First-principles data

| Formula | Symmetry | Method | Remark | Energy relative to the P-43m structure [meV/atom] |
|---|---|---|---|---|
| AuSnSb | F-43m | DFT-LDA | doubtful: it includes the strain energy of another functional's geometry | 2.31 |